With diffusion Monte Carlo on cohesion (with LDA's fixed nodes), we obtain for KZrS2F (No. 11) a cohesive energy by diffusion Monte Carlo of 5.03 eV per atom.

Calculations on Zr2Se3S3 (Pm) with diffusion Monte Carlo on cohesion (with LDA's fixed nodes) yield a cohesive energy by diffusion Monte Carlo of 4.91 eV per atom.

Calculations on AgCdF3 (No. 161) with diffusion Monte Carlo on cohesion (with LDA's fixed nodes) yield a cohesive energy by diffusion Monte Carlo of 3.21 eV per atom.

Calculations on Na2B2Se7 (C2/c) with diffusion Monte Carlo on cohesion (with LDA's fixed nodes) yield a cohesive energy by diffusion Monte Carlo of 3.45 eV per atom.

Calculations on cubic K2SiH6 (Fm-3m) with diffusion Monte Carlo on cohesion (with LDA's fixed nodes) yield a cohesive energy by diffusion Monte Carlo of 2.57 eV per atom.

Calculations on pyrite-type magnesium ditelluride (No. 205) with diffusion Monte Carlo on cohesion (with LDA's fixed nodes) yield a cohesive energy by diffusion Monte Carlo of 2.84 eV per atom.

With diffusion Monte Carlo on cohesion (with LDA's fixed nodes), we obtain for InAlTe3 (No. 8) a cohesive energy by diffusion Monte Carlo of 3.20 eV per atom.

Calculations on LiCl·H2O (Cmcm) with diffusion Monte Carlo on cohesion (with LDA's fixed nodes) yield a cohesive energy by diffusion Monte Carlo of 3.62 eV per atom.

Experimentally, AlF3 (R-3c) has a cohesive energy of 2067.5 kJ/mol (298 K, enthalpy of atomisation at 298.15 K). Calculations on α-aluminum fluoride with diffusion Monte Carlo on cohesion (with LDA's fixed nodes) yield a cohesive energy by diffusion Monte Carlo of 5.45 eV per atom.

With diffusion Monte Carlo on cohesion (with LDA's fixed nodes), we obtain for KSrP (No. 62) a cohesive energy by diffusion Monte Carlo of 2.85 eV per atom.

With diffusion Monte Carlo on cohesion (with LDA's fixed nodes), we obtain for Mg4Te3Se (No. 115) a cohesive energy by diffusion Monte Carlo of 3.20 eV per atom.

With diffusion Monte Carlo on cohesion (with LDA's fixed nodes), we obtain for CaC2 (I4/mmm) a cohesive energy by diffusion Monte Carlo of 5.88 eV per atom.